Simulation summary

baddeleyite (ZrO2), Sc(Zr)-H(i), charge -1, spin 1/2, about C1 symmetry, nucleus: Zr with 7 O at 2.04 to 2.29 Å, 3.39 Å from the atom with the most spin
functional: PBEsol on HSE06 geometries
remark: not checked against measurements; this charge is never the stable one
e²qQ/h (⁹¹Zr): -19.8 MHz

HfZrO4 (space group Pc, No. 7), La(Hf)-W(Hf), polar orthorhombic phase, Hf and Zr in alternate (001) planes, charge -1, spin 1, about C1 symmetry, nucleus: Zr with 7 O at 2.03 to 2.26 Å, 3.45 Å from the atom with the most spin
functional: PBEsol on HSE06 geometries
remark: not checked against measurements
e²qQ/h (⁹¹Zr): 21.1 MHz